[r²SCAN-D4//ωB97X-D3(BJ)] gaseous Mo(CH3O)3Cl (remark: the singlet is spin-contaminated, so the true gap may be twice this): energy of the singlet relative to the triplet = 43.2 kJ/mol